According to PBEsol, the Au2O3(0 1 0) surface [Fdd2] (12.8 Å slab) has a nearest-neighbor distance averaged over all atoms of 1.971 Å, a vertical distance between the film's topmost and bottommost nuclei of 11.60 Å and a smallest interatomic separation of 1.942 Å.
According to r²SCAN, the wurtzite InN(11-20) surface (5.4 Å slab) has a nearest-neighbor distance averaged over all atoms of 2.097 Å, a vertical distance between the film's topmost and bottommost nuclei of 3.626 Å and a smallest interatomic separation of 2.069 Å.
According to PBEsol, the LiAg2Ga(1 1 0) surface [Fm-3m] (4.4 Å slab) has a nearest-neighbor distance averaged over all atoms of 2.695 Å, a vertical distance between the film's topmost and bottommost nuclei of 3.119 Å and a smallest interatomic separation of 2.641 Å.
At the PBEsol level, the (11-20) surface of BaCaF4 [R-3m] (6.2 Å film) shows a nearest-neighbor distance averaged over all atoms of 2.360 Å, a vertical distance between the film's topmost and bottommost nuclei of 4.285 Å and a smallest interatomic separation of 2.247 Å.
At the PBE level, the Si2CGe(11-20) surface [P3m1] (10.4 Å slab) shows a nearest-neighbor distance averaged over all atoms of 2.027 Å, a vertical distance between the film's topmost and bottommost nuclei of 10.38 Å and a smallest interatomic separation of 1.833 Å.
According to PBE+D3(BJ), an isolated sheet of 3R-MoSe2 (4 layers thick) has a nearest-neighbor distance averaged over all atoms of 2.529 Å, a height difference Δz between the highest and lowest atoms of 22.40 Å and an average interlayer spacing of 6.348 Å.
According to PBE, the (11-20) surface of Al2PAs [R3m] (11.9 Å film) has a nearest-neighbor distance averaged over all atoms of 2.389 Å, a vertical distance between the film's topmost and bottommost nuclei of 10.61 Å and a smallest interatomic separation of 2.336 Å.
At the PBE level, the CoNiSi2(1 0 0) surface [Pmn21] (6.3 Å slab) shows a nearest-neighbor distance averaged over all atoms of 2.228 Å, a vertical distance between the film's topmost and bottommost nuclei of 4.562 Å and a smallest interatomic separation of 2.193 Å.
At the PBEsol level, the InAlN2(11-20) surface [P3m1] (5.0 Å slab) shows a nearest-neighbor distance averaged over all atoms of 1.902 Å, a vertical distance between the film's topmost and bottommost nuclei of 3.578 Å and a smallest interatomic separation of 1.808 Å.
At the r2SCAN+rVV10 level, an isolated sheet of SnHfO3 [R-3] (2 layers thick) shows a nearest-neighbor distance averaged over all atoms of 2.087 Å, a height difference Δz between the highest and lowest atoms of 11.25 Å and an average interlayer spacing of 6.835 Å.
At the PBE level, the Cd5SeTe4(11-20) surface [R3m] (6.9 Å slab) shows a nearest-neighbor distance averaged over all atoms of 2.762 Å, a vertical distance between the film's topmost and bottommost nuclei of 5.079 Å and a smallest interatomic separation of 2.616 Å.
At the PBEsol level, the SnSeS(1 1 0) surface [Imma] (5.3 Å slab) shows a nearest-neighbor distance averaged over all atoms of 2.519 Å, a vertical distance between the film's topmost and bottommost nuclei of 3.192 Å and a smallest interatomic separation of 2.465 Å.
According to PBE+D3(BJ), an isolated sheet of Nb3Cl8 [P-3m1] (3 layers thick) has a nearest-neighbor distance averaged over all atoms of 2.473 Å, a height difference Δz between the highest and lowest atoms of 15.74 Å and an average interlayer spacing of 6.131 Å.
At the PBE level, the Cd3ZnSe2Te2(11-20) surface [P3m1] (4.4 Å slab) shows a nearest-neighbor distance averaged over all atoms of 2.598 Å, a vertical distance between the film's topmost and bottommost nuclei of 3.062 Å and a smallest interatomic separation of 2.407 Å.
According to PBE, the Si2N2O(0 1 0) surface [Cmc21] (8.3 Å slab) has a nearest-neighbor distance averaged over all atoms of 1.655 Å, a vertical distance between the film's topmost and bottommost nuclei of 6.997 Å and a smallest interatomic separation of 1.613 Å.
At the r²SCAN level, the HfSiO4(10-10) surface [P63mc] (5.1 Å slab) shows a nearest-neighbor distance averaged over all atoms of 1.685 Å, a vertical distance between the film's topmost and bottommost nuclei of 2.457 Å and a smallest interatomic separation of 1.616 Å.